{"compound": "SrCaBr2", "space_group": "R-3m", "method": "PBEsol", "formation energy [eV/atom]": -1.49}
{"compound": "TaMn4Os", "space_group": "F-43m", "method": "WC", "formation energy [eV/atom]": -0.18}
{"compound": "InN", "space_group": "F-43m", "system": "biaxial ε_∥ = +1.2%, (001) plane", "experiment": "unstrained InN (cubic, F-43m): density 6.97 g/cm³ (X-ray)", "method": "r2SCAN", "density [g/cm³]": 6.779, "mean distance to the nearest neighbour [Å]": 2.172, "shortest distance from N to its first shell of neighbours [Å]": 2.172, "longest distance from N to its first shell of neighbours [Å]": 2.172, "strain normal to the (001) plane [%]": -1.657}
{"compound": "MgHg3ZnTe5", "space_group": "R3m", "method": "r2SCAN", "formation energy [eV/atom]": -0.43}
{"compound": "RuRh2In3", "space_group": "P4/mmm", "method": "MS-PBEl", "volume [Å³/atom]": 16.4}
{"compound": "L12 Fe3Ga", "method": "r²SCAN+rVV10", "magnetic moment [μB/atom]": 1.81}
{"compound": "Si5C", "space_group": "P3m1", "system": "biaxial ε_∥ = +1.6%, (0001) plane", "method": "PBEsol", "volume [Å³/atom]": 17.0}
{"compound": "CaPd2PGe", "space_group": "I4mm", "method": "r2SCAN", "density of states within about 0.2 eV of the Fermi level [states/eV per atom]": 0.431, "Drude plasma energy (mean over directions) [eV]": 4.603, "Drude plasma energy (in the basal plane) [eV]": 4.040, "Drude plasma energy (along c) [eV]": 5.560, "resistivity times mean free path, ρλ (mean over directions) [10⁻¹⁶ Ω m²]": 14.22, "resistivity times mean free path, ρλ (in the basal plane) [10⁻¹⁶ Ω m²]": 17.85}